DFT results

r²SCAN, against HSE06's band edges gives interstitial Cl in MgCdSi2P4 in I-4 a defect's donor level, below the conduction-band bottom of 0.58 eV and a defect's deepest level, from the nearer band edge of 0.58 eV.